Simulation summary

An H atom (of a hydroxyl; nearest O at 0.983 and 1.97 Å; its O has In at 2.25 Å (which has 6 O), In at 2.29 Å (6 O), In at 2.30 Å (6 O)) at interstitial H (charge +1; as a hydroxyl; nearest metals Zn at 2.4 Å, In at 2.5 Å, In at 2.6 Å, In at 2.7 Å and Zn at 2.8 Å) in a-In-Zn-O (cation ratio In:Zn = 2:1) was studied in LAK on r2SCAN geometries (remark: such values missed their lab check, which had only other elements; a learned potential made the glass), where its C_Q (e²qQ/h) of ²H equals 0.241 MHz and its quadrupolar asymmetry equals 0.09.

Within LAK on r2SCAN geometries, an H atom (of a hydroxyl; nearest O at 1.012 and 1.61 Å; its O has Ga at 1.90 Å (which has 4 O), Zn at 2.08 Å (4 O), Zn at 2.26 Å (5 O)) at interstitial H (charge +1; as a hydroxyl; nearest metals Ga at 2.4 Å, Zn at 2.4 Å, Zn at 2.5 Å, Ga at 2.6 Å and Zn at 2.7 Å) in amorphous Ga-Zn oxide (Ga:Zn = 1:5) (remark: such values missed their lab check, which had only other elements; a learned potential made the glass) is found to have a C_Q (e²qQ/h) of ²H of 0.162 MHz and a quadrupolar asymmetry of 0.07.

Within r2SCAN meta-GGA, an H atom (of a hydroxyl; nearest O at 0.981 and 2.07 Å; its O has Zn at 2.10 Å (which has 3 O), In at 2.30 Å (6 O), In at 2.36 Å (6 O)) at interstitial H (charge -1; as a hydroxyl; nearest metals In at 2.6 Å, Zn at 2.8 Å, In at 2.8 Å, In at 2.9 Å and In at 3.0 Å) in a-InGaZnO (In:Ga:Zn = 3:1:1) (remark: such values missed their lab check, which had only other elements; a learned potential made the glass; it may ionize in a larger cell; metals trap two of the electrons, and in HSE06 such forms are almost never as stable as charge +1; includes a lasting rearrangement of the glass) is found to have a C_Q (e²qQ/h) of ²H of 0.252 MHz and a quadrupolar asymmetry of 0.02.

Within HSE06 on r2SCAN geometries, an H atom (of a hydroxyl; nearest O at 0.997 and 1.74 Å; its O has Ga at 1.97 Å (which has 5 O), In at 2.15 Å (6 O), Zn at 2.21 Å (5 O)) at interstitial H (charge +1; as a hydroxyl; nearest metals Zn at 2.5 Å, Ga at 2.6 Å, In at 2.6 Å, Ga at 2.8 Å and Ga at 2.8 Å) in a-InGaZnO (In:Ga:Zn = 1:4:1) (remark: such values missed their lab check, which had only other elements; a learned potential made the glass; includes a lasting rearrangement of the glass) is found to have a C_Q (e²qQ/h) of ²H of 0.203 MHz and a quadrupolar asymmetry of 0.06.